Calculations on an O_{i} center in alpha-gallium(III) nitride (charge -1, spin 1/2, about Cs symmetry, nucleus: Ga with 4 N at 1.94 to 2.01 Å and 1 O at 2.11 Å, 1.94 Å from the atom with the most spin, mean of 2 alike) with HSE (remark: this charge is never the stable one) yield a ⁶⁹Ga nuclear quadrupole coupling eQV_zz/h of -21.0 MHz, a quadrupole asymmetry parameter of 0.29, a net unpaired spin inside the atomic Voronoi polyhedron of -0.007 electrons, a PAW-sphere s spin population of the atom of -0.003 electrons, a PAW-sphere p spin population of the atom of -0.005 electrons and an atomic d spin population ρd (PAW sphere) of 0.002 electrons.
With DD-PBE0 on HSE06 geometries, we obtain for Co on Ga's site in β-Ga2O3 (space group C2/m) (charge -1, spin 3/2, on the Ga site with 6 O at a mean 2.00 Å, about Cs symmetry, nucleus: Ga with 6 O at 1.89 to 2.12 Å, 3.02 Å from the atom with the most spin, mean of 2 alike) a ⁶⁹Ga nuclear quadrupole coupling eQV_zz/h of -7.77 MHz and a net unpaired spin inside the atomic Voronoi polyhedron of 0.000 electrons.